Calculated properties

Crystal; Space group; Theory; Mean atomic volume [Å^3/atom]
GaAlAs2; P3m1; r²SCAN; 22.8
YRuZn₄; F-43m, cubic; MS2; 15.1